Simulation summary

| Formula | System | Functional | Remark | Result |
|---|---|---|---|---|
| interstitial O near the interface of SiO2 on the polar faces of 4H-SiC | 3.1 Å into the amorphous SiO2 from interface 1, the Si face, (0001), of 4H-SiC against SiO2, bonded to 1 O + 1 Si at charge 0, bonded to 2 Si at charge -2 | HSE | one site in one model; this method missed its lab check | isotropic O-17 hyperfine coupling constant of the atom with the largest spin density, charge state -1 -18.2 MHz |
| O interstitial near the amorphous HfO2/amorphous In2O3 interface | layer: amorphous HfO2, distance from interface 2: 3.4 Å, bonded atoms: 3 Hf + 1 O (charge 0), 3 Hf (charge -2) | HSE | one site in one model; this method missed its lab check | isotropic O-17 hyperfine coupling constant of the atom with the largest spin density, charge state -1 -55.0 MHz |
| Zn on Al's site near the interface of amorphous Al2O3 on amorphous InGa3Zn2O8 | 0.7 Å into the amorphous Al2O3 from interface 1, at a site bonded to 6 O | HSE | one site in one model; this method missed its lab check | isotropic O-17 hyperfine coupling constant of the atom with the largest spin density, charge state 0 -40.1 MHz |
| O interstitial near the amorphous La2O3/amorphous SiO2 interface | amorphous La2O3 side of interface 1, depth 4.4 Å, bound to 2 La and 1 Si in the +2 charge state, 2 La and 1 Si in the -2 state | HSE | one site in one model; the defect moves or rebonds away from this site; its depth differs with its charge; this method missed its lab check | isotropic O-17 hyperfine coupling constant of the atom with the largest spin density, charge state +1 -72.8 MHz |